We ran r2SCAN on lead at the germanium position (site 2 of 2) in BeZnGe₂N₄ in I-4, no. 82 (1 of 10 replaced) and found that its substitution energy E_sub is 3.20 eV.